Compound  Space group  Functional  Remark  Result
BiHgS2Cl  No. 12  vdW-DF3-opt2  -  volume 29.3 Å³/atom
Hg2B2O5  C2/c  r2SCAN+rVV10  -  volume 13.2 Å³/atom
Rb3VF5  No. 123  r2SCAN+U  -  largest atomic moment 2.26 μB; magnetisation 0.00 T; lead of parallel spins over the best other order -25 meV per magnetic atom
Au3In3Sn4Bi2  No. 156  DFT (r2SCAN)  -  net magnetic moment 0.00 μB/atom
Cs3Au3Bi2  No. 166  hybrid DFT (HSE06)  -  calculated band gap 1.63 eV
Bi2ThSe5  No. 164  r2SCAN with spin-orbit coupling  -  spin splitting at the valence edge in r2SCAN 0.000 meV; Rashba coefficient of the valence edge in r2SCAN 0.00 eV Å; spin splitting at the conduction edge in r2SCAN 0.000 meV; Rashba coefficient of the conduction edge in r2SCAN 0.00 eV Å; valley splitting of the valence edge in r2SCAN 0.000 meV
CsLuO2  No. 166  DFT (r2SCAN)  -  formation energy -2.85 eV/atom
U2Fe2Sn  No. 127  DFT (r2SCAN)  -  largest atomic moment 2.12 μB; magnetisation 0.14 T
SrBi2Se4  I-42d  hybrid DFT (HSE06)  -  calculated least direct gap 2.01 eV
TlLa2Cl7  No. 12  hybrid DFT (HSE06)  -  calculated band gap 4.65 eV
Rh2As  Pnma  DFT (r2SCAN)  -  formation energy -0.42 eV/atom
Pr2Fe2O3Se2  No. 139  DFT (r2SCAN)  -  density 6.48 g/cm³; energy above competing phases 40 meV/atom
In3GaS4  No. 187  DD-r2SCANH with spin-orbit coupling  -  calculated band gap 2.27 eV
ZnCr2TiO6  R3  r2SCAN+U  -  largest atomic moment 2.47 μB; magnetisation 0.70 T; lead of parallel spins over the best other order 2 meV per magnetic atom
YWO4Cl  No. 12  DFT (r2SCAN)  -  volume 17.4 Å³/atom
KMn4O8  C2/m  r2SCAN+U  the magnetic order is undecided  largest atomic moment 3.32 μB; magnetisation 0.31 T; lead of parallel spins over the best other order -6 meV per magnetic atom